Computed values

## zincblende SiGe, mercury incorporated on the silicon sublattice, an ordered alloy, charge +1, spin 3/2, about Td symmetry, nucleus: Si with 4 Ge at 2.40 Å, 6.8 Å from the atom with the most spin, mean of 12 alike, the higher in isotropic coupling's size of 2 such
HSE06 results
remark: the ground state is unsure; probably depends on the cell's size; sensitive to the k-mesh; the isotropic part lacks core polarization
²⁹Si HFC Axx (principal value of smallest magnitude): 0.77 MHz
²⁹Si principal hyperfine coupling constant (intermediate in magnitude): 1.25 MHz
largest-magnitude principal value of the ²⁹Si hyperfine tensor: 1.35 MHz

## HfO2 (Pca21), Mg on Hf's site next to Si on Hf's site, charge -3, spin 1/2, about C1 symmetry, nucleus: Si with 3 O at 1.67 to 1.70 Å, part of the defect and with the most spin
HSE06 results
remark: the electron may be partly the host's own; the isotropic part lacks core polarization
²⁹Si HFC Axx (principal value of smallest magnitude): -1546 MHz
²⁹Si principal hyperfine coupling constant (intermediate in magnitude): -1547 MHz
largest-magnitude principal value of the ²⁹Si hyperfine tensor: -1728 MHz

## 4H-SiC (P6_3mc), sulfur incorporated on the carbon sublattice adjacent to a fluorine interstitial, 4H polytype, charge 0, spin 1/2, on the hexagonal site of C, about Cs symmetry, nucleus: Si with 4 C at 1.87 to 1.89 Å, 3.12 Å from the atom with the most spin, mean of 2 alike
HSE06 results
remark: probably depends on the cell's size; rough, as it's sensitive to the k-mesh; the isotropic part lacks core polarization
²⁹Si HFC Axx (principal value of smallest magnitude): -20.5 MHz
²⁹Si principal hyperfine coupling constant (intermediate in magnitude): -20.8 MHz
largest-magnitude principal value of the ²⁹Si hyperfine tensor: -24.9 MHz

## HfSiO4 (I41/amd), Al on Si's site next to a vacancy of O, charge 0, spin 1/2, about Cs symmetry, nucleus: Si with 4 O at 1.63 to 1.65 Å, 5.46 Å from the atom with the most spin
HSE06 results
remark: the isotropic part lacks core polarization
²⁹Si HFC Axx (principal value of smallest magnitude): -16.9 MHz
²⁹Si principal hyperfine coupling constant (intermediate in magnitude): -17.0 MHz
largest-magnitude principal value of the ²⁹Si hyperfine tensor: -19.0 MHz

## Si-I, vacancy adjacent to a lithium interstitial, charge +1, spin 1, about C3v symmetry, nucleus: Si with 3 Si at 2.35 to 2.36 Å, 3.93 Å from the atom with the most spin
HSE06 results
remark: rough, as it's sensitive to the k-mesh; the isotropic part lacks core polarization
²⁹Si HFC Axx (principal value of smallest magnitude): 9.63 MHz
²⁹Si principal hyperfine coupling constant (intermediate in magnitude): 9.63 MHz
largest-magnitude principal value of the ²⁹Si hyperfine tensor: 40.3 MHz

## BN (F-43m), Si on B's site next to a vacancy of N, charge -1, spin 1/2, about C1 symmetry, nucleus: Si with 3 N at 1.89 to 1.97 Å and 3 B at 2.00 to 2.14 Å, part of the defect, 2.14 Å from the atom with the most spin
HSE06 results
remark: the isotropic part lacks core polarization
²⁹Si HFC Axx (principal value of smallest magnitude): -17.3 MHz
²⁹Si principal hyperfine coupling constant (intermediate in magnitude): 72.7 MHz
largest-magnitude principal value of the ²⁹Si hyperfine tensor: 75.7 MHz

## α-quartz SiO2 (P3_221), germanium incorporated on the silicon sublattice adjacent to tin incorporated on the silicon sublattice, charge -1, spin 1/2, about C1 symmetry, nucleus: Si with 4 O at 1.58 to 1.63 Å, 3.34 Å from the atom with the most spin
HSE06 results
remark: a lower, rearranged state exists; the isotropic part lacks core polarization
²⁹Si HFC Axx (principal value of smallest magnitude): -12.5 MHz
²⁹Si principal hyperfine coupling constant (intermediate in magnitude): -12.6 MHz
largest-magnitude principal value of the ²⁹Si hyperfine tensor: -14.9 MHz

## β-Si3N4, osmium incorporated on the silicon sublattice, charge +2, spin 1, about Cs symmetry, nucleus: Si with 4 N at 1.71 to 1.79 Å, 3.1 Å from the atom with the most spin, mean of 2 alike
HSE06 results
remark: the ground state is unsure; the isotropic part lacks core polarization
²⁹Si HFC Axx (principal value of smallest magnitude): -5.22 MHz
²⁹Si principal hyperfine coupling constant (intermediate in magnitude): -5.40 MHz
largest-magnitude principal value of the ²⁹Si hyperfine tensor: -8.20 MHz